copper monofluoride (CuF) (I4/mmm) was studied in r2SCAN+rVV10, where its atomic volume equals 11.4 Å3/atom.